Calculated properties

KLiZnTe2 (C2/m), (100) surface, 12.0 Å film
functional: SCAN+rVV10
EA: 2.43 eV

ScBr3, Te substituting for Br in a sheet, 1 in 24
functional: HSE06 hybrid DFT
EA: 5.19 eV

monoclinic Ba2Cu2Cd2S5(100) slab (C2/m), film thickness 6.6 Å
functional: BEEF-vdW
EA: 2.86 eV

Hf5S5Se3Te2 (Cm), sheet, 1 layer
functional: HSE06+D3
EA: 4.65 eV

rhombohedral ordered InP0.25Sb0.75(11-20) slab (R3m), film thickness 4.5 Å
functional: r²SCAN+D3(BJ)
EA: 3.65 eV

rhombohedral TlAsTe2(11-20) slab (R3m), film thickness 6.2 Å
functional: HSE06 hybrid DFT
EA: 3.94 eV

Pb2SeTe (R3m), (11-20) surface, 8.7 Å film
functional: r2SCAN meta-GGA
EA: 3.37 eV

orthorhombic lanthanum iodide (LaI3) (Cmcm), freestanding sheet, N = 2 layers
functional: HISS
EA: 3.75 eV